Simulation summary

SrNbO3 [R-3c], neutral missing oxygen atom (v_{O}), relative to the pure elements, supercell of 40 atoms
functional: MS-B86bl
remark: doubtful: it includes the strain energy of another functional's geometry
formation energy: 5.77 eV